Mo$_{3}$Al intermetallic (Pm$\bar{3}$n), solute Bi atoms, chemical potentials bounded by the elemental phases or spontaneous vacancy formation, competing compounds not considered by PBEsol on r2SCAN geometries (remark: the same calculation in r2SCAN missed its lab check; this route is in doubt) → equilibrium activation energy for diffusion by the Mo vacancy mechanism, relative to its most stable site (Mo-rich limit) 7.60 eV, equilibrium activation energy for diffusion by the Mo vacancy mechanism, relative to its most stable site (Al-rich limit) 6.01 eV
molybdenum interstitial in amorphous Y$_{2}$O$_{3}$, q = 0, ensemble mean over amorphous models, lowest-energy site in each by DD-PBE0 on r2SCAN geometries (remark: not checked against measurements; a learned potential made the glass; charge or spin leaves the guest in some cells; the glass settled further in some cells) → dissolution energy with respect to a free Mo atom -1.49 eV
OH-terminated α-cristobalite SiO$_{2}$(101) with 4.9 single Si-OH groups per nm², band of the O-H stretch of weakly hydrogen-bonded OH bonded to Si (the higher in wavenumber of 2 such; 3 modes per cell) at the reacting site before the step O-H* + Hf(OMe)4 → O-Hf(OMe)3* + MeOH, A$_{cell}$ = 1.6 nm² by r2SCAN+rVV10 → bond length averaged over the stretching bonds 0.964 Å, Cartesian harmonic force constant k coupling the two atoms along their bond 48.9 eV/Å², HB length (H...O) 2.55 Å
GaN (gallium nitride), Be$_{\mathrm{Ga}}$-O$_{\mathrm{N}}$, charge 0, atom: O with 3 Ga at 1.95 Å and 1 Be at 2.34 Å, part of the defect by PBEsol ΔSCF on r2SCAN geometries (remark: such values missed their lab check) → O 1s XPS chemical shift vs. O on the N site (q = +1) -0.91 eV